Simulation summary

1. product complex (PC) for the ligand exchange Nb(CH3O)5(g) + Zn(C2H5)2(g) → Nb(C2H5)(CH3O)4(g) + Zn(C2H5)(CH3O)(g), S = 0: ωB97X-D3(BJ) ΔS(298 K, 1 bar) relative to separated reactants -218.2 J/(mol K), r(O-Zn) for the shorter additional inter-reactant bond 2.06 Å, MBO(O–Zn) for the shorter additional inter-reactant bond 0.30, O···Zn separation in the longer of the additional bonds joining the reactants 2.11 Å, Mayer bond order of the longer additional O-Zn bond between the two reactants 0.26, net charge of the first reactant fragment from Hirshfeld population analysis 0.00 e
2. reactant complex of the gas-phase protolysis Ir(Me-amd)(CO)2 + HCOOH → Ir(HCOO)(CO)2 + HMe-amd, singlet; HMe-amd: N,N'-dimethylacetamidine, Me-amd: N,N'-dimethylacetamidinate: ωB97X-D3(BJ) ΔS(298 K, 1 bar) relative to separated reactants -161.2 J/(mol K), Ir–H bond length (additional bond between the reactants) 2.27 Å, Mayer bond order for the additional inter-reactant Ir-H bond 0.27, net charge of the first reactant fragment from Hirshfeld population analysis 0.08 e